Computed values

Calculations on near-interface oxygen vacancy in a-Al₂O₃/a-SiO₂ (2.1 Å from interface 1 in a-Al₂O₃, coordinated by 3 Al) with HISS (remark: one site in one model; a metastable level in HSE06; an unsure charge correction; a lower structure may be missing; the same calculation in HSE06 missed its lab check) yield a Fermi level above the amorphous Al₂O₃ VBM at which charge states +2 and +1 have equal formation energy of 5.13 eV.
Calculations on Li on In's site in bixbyite In2O3 (space group Ia-3) (charge 0, on the In site with 6 O at 2.13 to 2.23 Å, atom: In with 5 O at 2.09 to 2.21 Å, 3.4 Å from the defect) with r2SCAN yield an In Bader charge q (ground state) of 1.88 e and an In Bader charge variation ΔQ with respect to the perfect lattice of -0.05 e.
With HSE06-D3(BJ)//r2SCAN+rVV10, we obtain for the reaction N-H* + Sn(NMe2)4 → N-Sn(NMe2)3* + HNMe2 (first ligand exchange) on (0001) surface of β-Si₃N₄ covered by 6.0 NH₂ and 6.0 NH per nm² (1.50 nm² simulation cell) (remark: not checked against measurements) a reactant adsorption energy (negative if bound) of -0.96 eV, a reaction energy after desorption of the gaseous product, relative to the separated reactants of -0.78 eV, an E_rxn at the most stable site found (separated products vs. separated reactants) of -0.84 eV and a pre-desorption reaction energy, from separated reactants to adsorbed products of -0.28 eV.
Calculations on the reaction step from Zn(C₂H₅)₂* and MoF₅* to Zn(C₂H₅)₂F* and MoF₄* on the Mo(110) facet with harmonic transition-state theory on r2SCAN+rVV10//rev-vdW-DF2 (remark: the same calculation in rev-vdW-DF2 missed its lab check on barriers; no saddle, as the path falls straight to the products) yield a 200 °C forward rate constant per site at unit coverages, log10(k/s⁻¹) of 12.3, a 300 °C forward rate constant per site at unit coverages, log10(k/s⁻¹) of 12.2 and a 400 °C forward rate constant per site at unit coverages, log10(k/s⁻¹) of 12.2.
With HSE06 on r2SCAN geometries, we obtain for an In atom (neighbours O at 2.08, 2.09, 2.14, 2.18 and 2.19 Å; nearest metal Zn at 3.07 Å; 4.25 Å from the defect) at interstitial H (charge 0; as H on metal; nearest metals Zn at 1.7 Å, In at 2.3 Å, Zn at 2.4 Å, Zn at 2.6 Å and In at 3.2 Å) in non-crystalline In-Zn oxide of metal composition In:Zn = 2:1 (remark: a learned potential made the glass; the structure isn't a minimum in HSE06; this form is never the stable one in HSE06) a s-like net spin within the atom's PAW radius of -0.002 electrons, a p spin population ρ_p inside the atom's PAW sphere of 0.000 electrons and a d component of the site-projected spin magnetisation (PAW sphere) of 0.001 electrons.
Calculations on intact adsorbed AlMe on hydroxylated α-Al₂O₃(0001) surface with 15.3 bridging OH groups per nm² (surface coverage 0.73 nm⁻²) with r2SCAN on r2SCAN+rVV10 geometries (remark: at best metastable, as a reacted form is lower; a bond of the surface opens) yield a vacuum level with the adsorbate relative to that of the adsorbate-free surface of 1.38 eV.
Calculations on 5-atom Pd nanocluster on adsorbate-free beta-Mo₂N(001) (most stable cluster geometry obtained, surface reaction not included) with RPBE (remark: the same calculation in r2SCAN+rVV10 missed its lab check; this method wrongly makes the bulk metal magnetic) yield a formation energy per atom relative to the bulk metal of -0.20 eV.
With PW6B95-D3(BJ) on a saddle from the learned potential OrbMol-v2, we obtain for the gas-phase oxidative addition Rh(MeCp) + H2 → RhH2(MeCp) (remark: not checked against measurements; DFT didn't confirm this saddle) a transition-state electronic energy relative to the separated reactants (triplet path, step 1 of 2) of -4.8 kJ/mol and a transition-state electronic energy relative to the separated reactants (triplet path, step 2 of 2) of -45.4 kJ/mol.
With PBEsol on HSE06 geometries, we obtain for the boron–vacancy complex (BSi–VSi) in diamond cubic Si (-1 charge state, spin-1, near-C_3v symmetry) (remark: such values missed their lab check; not corrected for spin contamination) an electron spin dipole-dipole part of the fine-structure parameter D of 642 MHz and a magnitude of the zero-field splitting parameter E (spin-spin contribution only) of 0.00 MHz.
With transition-state theory on rev-vdW-DF2//r2SCAN+rVV10, we obtain for the reaction [C4H9S]* + MoCl5 → Cl* + [C4H9S]MoCl4 at a full inhibitor layer of butanethiol (bound by BuSH + OH* → C4H9S* + H2O; 3.0 per nm²) on hydroxylated monoclinic ZrO₂(1̄11) with 4.5 bridging OH nm⁻² (cell footprint 1.33 nm², gas pressure set to 10 Pa) (remark: not checked against measurements; no saddle was found; the products lie above the transition state; with estimated vibrations) a log10 of the reaction probability at 400 °C of 0.0.
With r2SCAN ΔSCF, we obtain for a Zn atom (neighbours O at 1.98, 1.99 and 2.13 Å; H at 1.63 Å; nearest metal Ga at 2.97 Å; 1.63 Å from the defect) at interstitial H (charge -1; as H on metal; nearest metals Zn at 1.6 Å, Ga at 1.8 Å, Zn at 2.8 Å, Zn at 2.9 Å and Ga at 2.9 Å) in amorphous In-Ga-Zn oxide (In:Ga:Zn = 1:3:2) (remark: not checked against measurements; a learned potential made the glass; usually not the lowest form at this charge; without the cell's charged background, about 0.2 eV higher per unit of positive charge) a Zn 2p BE shift vs. mean Zn BE of the defect-free film of 0.00 eV.
With transition-state theory on rev-vdW-DF2//r2SCAN+rVV10, we obtain for the reaction Ru(EtCp)2 → C14H17Ru* + H* (by C-H scission; Ru(EtCp)2 = bis(ethylcyclopentadienyl)ruthenium) at a full inhibitor layer of iodoethane (bound by EtI → C2H4* + I* + ½ H2; 2.5 per nm²), less one molecule per cell, on clean Ru(0001) (cell footprint 1.57 nm², gas pressure set to 10 Pa) (remark: not checked against measurements; with estimated vibrations) an activation energy for reaction out of the adsorbed state from the Arrhenius equation at 250 °C of 0.24 eV, a log10 of the surface reaction rate constant relative to the adsorbed state, k in s⁻¹, T = 250 °C of 10.8, a common logarithm of the rate coefficient for the reverse process (per second) at 250 °C of 6.1 and a log10 of the reaction probability at 250 °C of 0.0.
Calculations on gaseous GeO(OH) (name: hydroxooxogermanium) with binary-encounter-Bethe (BEB) theory on Hartree-Fock orbitals with an ωB97M-V threshold (remark: not checked against measurements; its ionization threshold is unsure) yield a Maxwellian electron-impact ionization rate coefficient at T_e = 2 eV of 1.1e-16 m³/s, a Maxwellian electron-impact ionization rate coefficient at T_e = 3 eV of 9.3e-16 m³/s, a Maxwellian electron-impact ionization rate coefficient at T_e = 5 eV of 6.5e-15 m³/s and a Maxwellian electron-impact ionization rate coefficient at T_e = 10 eV of 3.6e-14 m³/s.
Calculations on pseudomorphic Pt on Pd(111) with r2SCAN+rVV10 (remark: this method missed its lab check on wetting; the program warned about an electronic state; the slab's magnetism may be an artefact) yield a formation energy per atom of monolayer 2 relative to the unstrained bulk metal of 0.07 eV, a formation energy per atom of monolayer 3 relative to the unstrained bulk metal of 0.00 eV and an energy change per atom on swapping the first monolayer with the substrate's outermost layer of 0.01 eV.
Calculations on a hafnium dopant on a magnesium site (HfMg) in rock-salt MgO (charge +2, atom: O with 1 Hf at 2.08 Å and 5 Mg at 2.17 Å, 2.1 Å from the defect) with r2SCAN yield an O Bader charge q (ground state) of -1.56 e and an O Bader charge variation ΔQ with respect to the perfect lattice of 0.11 e.
Calculations on the MnP-type NiSi(010) / 4 atomic planes of rock-salt TiN(001) / MnP-type NiSi(010) junction (listed from the bottom up, matched at 5:16:5 surface cells, strained by up to 3%, each crystal's close-packed rows turned from the last one's by 3° then 3°) with r2SCAN (remark: an idealized interface; a lower structure may exist) yield an interlayer distance between the lower NiSi and TiN of 2.33 angstrom, a shortest interfacial Si-N distance, bottom NiSi to TiN of 1.77 angstrom, a shortest interfacial Si-Ti distance, bottom NiSi to TiN of 2.59 angstrom, a shortest interfacial Ni-N distance, bottom NiSi to TiN of 1.89 angstrom and a shortest interfacial Ni-Ti distance, bottom NiSi to TiN of 2.65 angstrom.
With HSE06 (partly with r2SCAN force constants) + T-matrix and Boltzmann transport, we obtain for a fluorine dopant on an arsenic site (FAs) in zinc-blende GaAs (q = +2, F relaxed off-site, no electron–phonon scattering, defect density 1e20 cm⁻³) (remark: the same calculation in r2SCAN missed its lab check on dopants that give free carriers) a ⟨τ_ph-def⁻¹⟩ at 0.5 THz (mass difference only) of 0.0065 ns⁻¹, a ⟨τ_ph-def⁻¹⟩ at 1 THz (mass difference only) of 0.11 ns⁻¹, a ⟨τ_ph-def⁻¹⟩ at 1.5 THz (mass difference only) of 0.64 ns⁻¹, a ⟨τ_ph-def⁻¹⟩ at 2 THz (mass difference only) of 3.3 ns⁻¹, a ⟨τ_ph-def⁻¹⟩ at 3 THz (mass difference only) of 18 ns⁻¹ and a ⟨τ_ph-def⁻¹⟩ at 4 THz (mass difference only) of 5.8 ns⁻¹.
With r2SCAN+rVV10, we obtain for the reaction Hf(NMe2)4 → HfC8H24N4(H)* (in which the surface's O-H bond parts, with what it took from the surface in brackets; Hf(NMe2)4 = tetrakis(dimethylamido)hafnium) at a full inhibitor layer of hexamethyldisilazane (bound by SiMe3(NHSiMe3) + H* → SiC3H9* + SiC3H11N; 2.5 per nm²), less one molecule per cell, on non-crystalline HfO₂ with 6.7 surface OH groups per square nanometer (1.19 nm² periodic slab model) (remark: not checked against measurements; a product has no bond to the surface, and might desorb; one patch of a glass that a learned potential made) a reaction energy to the adsorbed products, relative to the separated reactants of -1.05 eV.
Calculations on the gas-phase reaction GaMe3(PH3) → GaMe3 + PH3 with CCSD(T)//PBE0-D3(BJ) yield a bond dissociation enthalpy at 298 K of 29.0 kJ/mol.
With PBEsol ΔSCF on HSE06 geometries, we obtain for an O atom (bonded to 3 Al at 1.78 to 1.84 Å; 5.9 Å into the amorphous Al2O3 from the interface at the Si face (0001) of 4H-SiC) in a stack of Al₂O₃/4H-SiC(0001) interface (remark: atoms' shifts narrowly missed their lab check; one small model of the interface) an O 1s core-level shift with respect to the mean binding energy in the a-Al₂O₃ interior of -0.16 eV, an initial-state component of the oxygen 1s chemical shift from the mean peak position inside the amorphous Al₂O₃ of -0.15 eV and a final-state screening component of the O 1s XPS shift from the mean line in the bulk-like region of the amorphous Al₂O₃ of -0.01 eV.
With optB86b-vdW, we obtain for a 5-layer stack of WSe2 in AbA CaC AbA CaC AcA stacking (atomic planes listed from the bottom, A/B/C for anions and a/b/c for cations) (remark: not checked against measurements) a lattice constant (fixed at the monolayer value) of 3.297 angstrom, an interlayer binding energy per interface of 24.98 meV/Å², an out-of-plane potential difference (top minus bottom, in vacuum) of 50.7 mV and a vertical electric polarisation P_2D (upwards taken as positive) of 0.449 pC/m.
With r2SCAN, we obtain for V_O near the Si₄O₅N₂/Si(001) interface (0.3 Å into the amorphous Si4O5N2 from interface 1, total charge 0, reaction: Si-Si + H2O → Si-OH + H-Si) (remark: one path at one site in one model; an end point may not be fully relaxed; the path dips below its end; not checked against measurements) an energy of the reaction-path end point relative to the neutral site and H₂O at infinite separation of 0.66 eV.
With LAK on r2SCAN geometries, we obtain for Bi-doped Si₃Ge (P-4m2, 2.08% of Ge sites substituted, 2.5×10²⁰ cm⁻³) (neutral dopants arranged periodically in an ordered alloy, fixed undoped r2SCAN cell, without spin-orbit interaction) (remark: not checked against measurements) a calculated forbidden energy gap of the dopant-free host of 0.929 eV.
Calculations on gaseous BMe2Et (name: ethyldimethylborane) with ωB97X-D3(BJ) yield a Hirshfeld charge on B of 0.20 e, a stockholder (Hirshfeld) charge on each methyl ligand of -0.07 e and a Hirshfeld charge on the ethyl group of -0.06 e.